Simulation summary

Al2CuTi [Imm2, #44], (100) surface plane, slab thickness = 8.2 Å | PBE | N(E) within ~0.2 eV of E_F 0.881 states/eV per atom
HgSeTeZn [P3m1, #156], (11-20) surface plane, slab thickness = 10.8 Å | HSE03 | E_vac − E_VBM 5.73 eV
AsF4H16P3 [Cm, #8] | LDA (remark: doubtful) | directionally averaged hole effective mass (harmonic mean) 4.410 m_0
AgScSn [P31m, #157], Sn-site Al (AlSn) (next to 6 Ag and 3 Sc), 1 in every 9 substituted | r2SCAN+SOC | N(E) within ~0.4 eV of E_F 0.294 states/eV per atom
ordered Sb0.5As1.5In [P-6m2, #187], neutral missing Sb atom (VSb), supercell size: 24 atoms, reference: pure elements | WC (remark: doubtful: it includes the strain energy of another functional's geometry) | E_form 1.19 eV
Ni3RuSi8 [Pm-3m, #221] | r2SCAN | heat of formation -0.38 eV/atom
HfSnSe4 [P-3m1], Sb substituting for Sn, 1 in 4 | PBE+D3(BJ) (remark: doubtful) | energy of substitution 0.77 eV
C4HfNbTa2 [C2/m, #12], neutral Nb-on-Ta antisite defect (NbTa), simulation box of 32 atoms | r2SCAN | average outward displacement of the defect's nearest neighbors 0.019 Å | largest displacement of a host atom 0.021 Å
AlIn2O6Sc [R3, #146], neutral In-on-Al antisite defect (InAl), supercell size: 40 atoms, reference: pure elements | r2SCAN (remark: doubtful: it includes the strain energy of another functional's geometry) | E_form 4.28 eV
ZnO [F-43m], (110) surface, 11.5 Å film | PBE+D4 | calculated energy gap 1.09 eV; vs measured: bulk ZnO (zinc blende, F-43m): band gap 3.27 eV
ordered Hf0.5Ti0.5Si [Pmc21, #26], neutral Ti self-interstitial (Ti(i)), simulation box of 32 atoms | LDA | N(E) within ~0.4 eV of E_F 0.392 states/eV per atom
rhombohedral BN, 2D slab, 4L | LDA (remark: doubtful) | conduction band minimum below the vacuum level 1.80 eV; vs measured: BN (cubic, F-43m): electron affinity -0.3 eV
RuTe2 [Pa-3], neutral O interstitial, 24-atom cell, Te-rich | rSCAN (remark: doubtful: it includes the strain energy of another functional's geometry) | E_form 0.63 eV
ordered PtSe1.5Te0.5 [P3m1, #156], 2D slab, 1-layer-thick film | PBE+D3(BJ) | heat of formation -0.26 eV/atom
TaGa3 [I4/mmm], (100) surface, 7.6 Å film | PBEsol | electron work function 4.52 eV
AsPTa, slab model of the (100) surface, thickness t ≈ 12 Å (ordered-cell indices), Sb substitution at the outermost As sites | PBEsol (remark: doubtful: the average over energy may be far from the value at the Fermi level itself, and can even change the other way) | N(E) within ~0.2 eV of E_F 0.331 states/eV per atom
SbSn, slab model of the (100) surface, approximately 9 Å thick, with Al on the outermost Sn sites | LDA | N(E) within ~0.2 eV of E_F 0.572 states/eV per atom
AsBi3Se6 [Cm, #8], 2D slab, 1-layer-thick film | MACE-MPA-0+D3(BJ) (machine-learned potential) | cleavage energy 0.34 J/m2
Bi2Sb2SeTe5 [Pm, #6], 2D slab, 2L | LDA | conduction band minimum below the vacuum level 4.75 eV
AsGa, (110) surface plane, slab thickness = 10.0 Å | r2SCAN | E_vac − E_VBM 5.20 eV; vs measured: ionisation energy 5.4 eV (single crystal, (110) face, cleaved surface, photoelectric yield spectra)
LaPt5 [Cmmm, #65] | PBEsol | lattice parameter a 5.378 Å | b-axis length 9.308 Å | unit-cell edge length c 4.375 Å | crystallographic density D_x 16.90 g/cm^3 | average nearest-neighbour interatomic distance 2.752 Å | average distance between La and its 18 nearest neighbours 3.345 Å
trigonal IrTe2, (10-10) surface plane, slab thickness = 10.2 Å | optB88-vdW | surface formation energy 0.91 J/m2
Mo2W [Cmmm, #65], (010) surface plane, slab thickness = 19.8 Å | LDA | N(E) within ~0.2 eV of E_F 0.668 states/eV per atom
Ga3PSb2 [I-4m2, #119] | PBE | V/N 26.7 Å³ per atom
CdS4SeZn4 [R3m, #160] | Stillinger-Weber (force field) | lowest q = 0 optical phonon frequency ν_opt (minus sign if imaginary) 49.28 cm^-1
CdHgS3Zn [P3m1, #156], neutral missing Hg atom (VHg) (site 2 of 2), simulation box of 36 atoms | HSE06 (remark: doubtful: the moment doesn't fit the electron count, so bands are partly filled on this k-mesh) | calculated widest band gap in the vicinity of the Fermi level 1.256 eV | calculated energy gap between occupied and unoccupied states 0.000 eV | total spin moment per cell 1 Bohr magnetons | maximum site-projected spin moment 0.141 Bohr magnetons
Cd5S3Se2 [R3m] | PET-OMAD-S (machine-learned potential) | V/N 26.0 Å³ per atom
Al3Ni [Cmmm, #65], neutral missing Al atom (VAl) (next to 8 Al and 4 Ni), 48-atom supercell, Ni-rich conditions | PBEsol | E_form 0.38 eV
Bi2FeLaO6 [R3, #146], neutral missing Bi atom (VBi) (site 1 of 2), simulation box of 30 atoms | PBEsol | average outward displacement of the defect's nearest neighbors 0.321 Å | largest displacement of a host atom 0.521 Å
AlN, (10-10) surface plane, slab thickness = 5.4 Å | PBEsol | conduction band minimum below the vacuum level 3.18 eV; vs measured: AlN (P63mc): electron affinity 1.9 eV
PdPtSb2Sc2 [P-4m2, #115] | r2SCAN | m_e* 0.83 m_0
Mg2SnS3 [Immm] | PBE (remark: doubtful: it includes the strain energy of another functional's geometry) | heat of formation -1.00 eV/atom